Computed values

According to HSE06+BSE, Li2InGaS4 (space group I-4) (at 8 GPa) has a refractive index at 589 nm with excitons of 2.408.
According to DFT (r2SCAN), tetragonal VNb<sub>2</sub>CN<sub>2</sub> (space group I4/mmm, No. 139) (in the TiNb<sub>2</sub>CN<sub>2</sub> lattice) has a mean distance to the nearest neighbour of 2.109 Å and a mean distance from the V site to its 6 nearest neighbours of 2.196 Å.
At the HISS level, orthorhombic MgPd<sub>5</sub> (space group Cmmm, No. 65) (ε<sub>biax</sub> = -1.2% in the (001) plane) shows a volume of 15 Å³ per atom.
At the hybrid DFT (HSE06) level, LaTi2AlC (space group P4/mmm) (remark: doubtful: the cells may be in different spin or electronic states, so their differences needn't come from the stated change) shows a density of states within about 0.2 eV of the Fermi level of 0.727 states/eV per atom.
At the DFT (PBEsol) level, RuCu2Al2 (space group Cm) shows a longitudinal speed of sound in a polycrystal of 5.964 km/s, a transverse speed of sound in a polycrystal of 3.102 km/s and an elastic Debye temperature of 440.8 K.
According to HISS, cubic Ni<sub>4</sub>Mg<sub>3</sub>In<sub>5</sub> (space group P-43m, No. 215) has a density of states within about 0.4 eV of the Fermi level of 0.393 states/eV per atom.
At the hybrid DFT (HSE06) level, MnCr2Se4 (space group P-1) (-3% biaxial strain in the (001) plane, other dimensions held) shows a theoretical band gap of 0.9 eV.
According to hybrid DFT (HSE06), tetragonal WZnAl<sub>2</sub> (space group I-4m2, No. 119) (ε<sub>biax</sub> = +2% in the (001) plane) has an energy relative to the unstrained cell of 13.07 meV/atom and a mean in-plane stress, positive in tension of 6.878 GPa.
At the DFT (LDA) level, Ag2ZnPbTe4 (space group I-4) shows a volume of 31 Å³ per atom.
According to SCAN, TiP-type zirconium monophosphide has a formation energy of -1.6 eV per atom.
At the PET-MAD-S 1.6 (machine-learned potential) level, tetragonal ordered ZnSn<sub>0.5</sub>Si<sub>0.5</sub>Sb<sub>2</sub> (space group I-4, No. 82) shows a volume of 29 Å³ per atom.
At the SOGGA level, Sb3AlNAs3 (space group Cm) (+3% biaxial strain in the (001) plane) shows a theoretical band gap of 0.0 eV.
According to DFT (r2SCAN), tetragonal La<sub>2</sub>Rh<sub>4</sub>ZnGe<sub>3</sub> (space group P-4m2, No. 115) has a density of states within about 0.2 eV of the Fermi level of 0.648 states/eV per atom.
According to DFT (r2SCAN), monoclinic BaAs<sub>2</sub>P (space group C2/m, No. 12) has a lowest optical phonon at the zone centre (negative if imaginary) of 55.14 cm⁻¹.
According to MACE-MPA-0 (machine-learned potential), monoclinic ordered Ba<sub>0.75</sub>Ca<sub>0.25</sub>PAs (space group Cm, No. 8) (remark: doubtful: it relaxed to a cell whose proportions differ from the given one's by over 8%) has a transverse speed of sound in a polycrystal of 1.961 km/s and an elastic Debye temperature of 217.9 K.
According to MS-B86bl, tetragonal tricopper silicide (Cu<sub>3</sub>Si) (space group I4/mmm, No. 139) has a volume of 12 Å³ per atom.
According to DFT (PBEsol), orthorhombic ordered In<sub>0.5</sub>Al<sub>0.5</sub>As<sub>0.5</sub>Sb<sub>0.5</sub> (space group Pmmn, No. 59) (remark: without LO-TO splitting) has a highest zone-center phonon of 229 cm⁻¹.
According to hybrid DFT (HSE06), tetragonal TiSnTe<sub>4</sub> (space group I-4, No. 82) has a theoretical band gap of 0.6 eV.
According to PET-MAD-S 1.6 (machine-learned potential), LiNaAg2I4 (space group I-42m) has a bulk modulus of 19 GPa.
According to PET-OMat-S (machine-learned potential), rhombohedral In<sub>2</sub>Ga<sub>5</sub>P<sub>3</sub>As<sub>4</sub> (space group R3m, No. 160) has a formation energy of -0.3 eV per atom.
According to DFT (PBEsol), hexagonal TaRuCo (space group P6<sub>3</sub>/mmc, No. 194) (-1.5% axial strain in the [0001] direction) has a volume of 13 Å³ per atom.
According to AM05, orthorhombic WNbCN (space group Pmma, No. 51) (remark: doubtful: it includes the strain energy of another functional's geometry) has a formation energy of -0.5 eV per atom.
According to vdW-DF2, Sr2PdAl3 (space group P-6m2) has a volume of 28 Å³ per atom.
According to DFT (r2SCAN), hexagonal LaAgO<sub>2</sub> (space group P6<sub>3</sub>/mmc, No. 194) has a formation energy of -2.4 eV per atom.
According to DFT (PBEsol), orthorhombic Ga<sub>2</sub>AlBP<sub>4</sub> (space group Amm2, No. 38) (-1.5% axial strain in the [010] direction) has a volume of 18 Å³ per atom.
According to AM05, orthorhombic SRO (SrRuO<sub>3</sub>) (space group Imma, No. 74) has a magnetic moment of 0.3 μB per atom. Experiment gives SrRuO3 (Pnma) a saturation moment per atom of 0.32 μB.
According to PET-MAD-S 1.6 (machine-learned potential), tetragonal Y<sub>3</sub>ZnAl<sub>2</sub> (space group P4/mmm, No. 123) has a volume of 23 Å³ per atom.
At the DFT (PBEsol) level, trigonal Mg<sub>2</sub>Y<sub>2</sub>LuIn (space group P-3m1, No. 164) (remark: without LO-TO splitting) shows a highest zone-center phonon of 238 cm⁻¹.
At the EV93 level, tetragonal bismuth oxyselenide (Bi<sub>2</sub>O<sub>2</sub>Se) (space group I4/mmm, No. 139) (ε<sub>biax</sub> = +3% in the (100) plane) shows a theoretical smallest direct gap of 1.331 eV.
At the OFR2 level, cubic RuIr<sub>3</sub> (space group Pm-3m, No. 221) shows a volume of 14 Å³ per atom.
According to SCAN+rVV10, trigonal MgZn<sub>2</sub>O<sub>3</sub> (space group P3m1, No. 156) (under an applied pressure of 5 GPa) has a volume of 11 Å³ per atom.
At the PBEsol+D4 level, trigonal RbNaTeBr<sub>6</sub> (space group P312, No. 149) shows a theoretical band gap of 2.6 eV.